When Fe2Pt3Ni in P4/mmm is calculated with HSE06, the calculated energy gap is 0.00 eV.
When a sheet of HfTaS3Se in Pm (3 layers) is calculated with optB88-vdW, the calculated energy gap is 0.00 eV.
When the (010) surface of Sc2Zr2O7 in C2/m (4.4 Å thick film) is calculated with HSE12, the calculated energy gap is 5.50 eV.
When the (11-20) surface of Ta3Cu2Al3 in P3m1 (10.9 Å thick film) is calculated with r2SCAN, the calculated energy gap is 0.00 eV.
When GdCo2B2 in I4/mmm is calculated with HISS, the calculated energy gap is 0.00 eV.
We ran N12 on Sc4IrCu2Zn in R-3m and found that its calculated energy gap is 0.00 eV.
We ran HSE06 on the (010) surface of Hf2NbAl in Cmcm (9.9 Å thick film) and found that its calculated energy gap is 0.00 eV.
When CmO2 in Fm-3m is calculated with r2SCAN (remark: doubtful), the calculated energy gap is 0.00 eV.
When C2N2H5Cl in Cmc2_1 is calculated with HISS, the calculated energy gap is 7.40 eV.
We ran HSE06 on the (11-20) surface of LaAuO in R-3m (6.1 Å film) and found that its calculated energy gap is 1.31 eV.
We ran sX-LDA on a (110)-oriented slab of SnAu (~15 Å thick, outermost Sn replaced by Bi) and found that its calculated energy gap is 0.00 eV.
We ran HSEsol+SOC on the (010) surface of BaSI in C2/m (6.4 Å thick film) and found that its calculated energy gap is 3.19 eV.
We ran HSE06 on Li2BaCaP2 in C2/m and found that its calculated energy gap is 1.29 eV.
We ran HSE03 on the (001) surface of Pd3AsSe in C2/m (19.2 Å thick film) and found that its calculated energy gap is 0.00 eV.
When the (11-20) surface of Sc3S2 in R-3m (7.1 Å thick film) is calculated with PBEsol, the calculated energy gap is 0.00 eV.
When the (001) surface of TiPdP in Pnma (7.3 Å thick film) is calculated with HSE12s, the calculated energy gap is 0.00 eV.